DFT results

r2SCAN molecular dynamics predicts that one impact of a neutral 50 eV Ar atom on O/Mo(110) (2×1), θ = 0.5 ML, threefold-hollow adsorption (θi = 0°, aim point 0.1 Å off the centre of the largest gap between the top atoms, impact parameters 1.57 Å to Mo (0.1 Å below the top) and 1.60 Å to Mo (0.1 Å below the top), T = 0 K, depth zero at the host's topmost atom and positive inward) (remark: one trajectory, not a mean) has an E_kin of the slab at 28.3 fs of 6.50 eV, an E_kin of the slab at 34.9 fs of 12.69 eV, an E_kin of the slab at 39.4 fs of 18.20 eV, an E_kin of the slab at 51.9 fs of 27.83 eV, an E_kin of the slab at 76.1 fs of 19.08 eV and an E_kin of the slab at 110 fs of 11.23 eV.

r2SCAN molecular dynamics predicts that one impact of a neutral 50 eV Ar atom on β-Si3N4(0001) (6.0 NH2/nm², 6.0 NH/nm²) after adding 2.7 HCl/nm² (incident along the normal, on a line that passes 1.67 Å from Cl 1.9 Å above the top and 1.51 Å from H 0.5 Å above the top, slab at 0 K, depths below the host's highest atom, negative above it) (remark: one trajectory, not a mean) has an E_kin of the slab at 26.7 fs of 4.72 eV, an E_kin of the slab at 31.2 fs of 5.01 eV, an E_kin of the slab at 42.1 fs of 8.78 eV, an E_kin of the slab at 62.7 fs of 17.51 eV, an E_kin of the slab at 146.9 fs of 11.50 eV and an E_kin of the slab at 268.5 fs of 9.87 eV.

r2SCAN molecular dynamics gives one impact of a neutral 25 eV H atom on self-supported h-BN sheet one atomic layer thick (normal incidence, aimed 0.1 Å from the highest B atom, on a line passing 0.10 Å from an B at the top and 1.38 Å from an N at the top, slab at 0 K, depths below the host's highest atom, negative above it) (remark: one trajectory, not a mean) an E_kin of the slab at 5.7 fs of 5.77 eV, an E_kin of the slab at 6.7 fs of 5.38 eV, an E_kin of the slab at 7.8 fs of 4.86 eV, an E_kin of the slab at 49.2 fs of 3.87 eV and an E_kin of the slab at 131.7 fs of 3.16 eV.

r2SCAN molecular dynamics predicts that one impact of a neutral 25 eV Ar atom on α-quartz SiO2(0001) with 9.7 geminal silanols per nm² and an OH-for-F exchange density of 9.7 nm⁻² (incident along the surface normal, aim point 0.1 Å from the topmost Si, trajectory 0.91 Å from F (1.3 Å above the top) and 0.10 Å from a top Si, T = 0 K, depth measured down from the topmost host atom (negative above)) (remark: the total energy wasn't well conserved; one trajectory, not a mean) has an E_kin of the slab at 63.9 fs of 8.55 eV, an E_kin of the slab at 127.5 fs of 9.89 eV, an E_kin of the slab at 210.1 fs of 8.34 eV, an E_kin of the slab at 251.5 fs of 8.52 eV, an E_kin of the slab at 334.7 fs of 6.31 eV and an E_kin of the slab at 376.5 fs of 5.91 eV.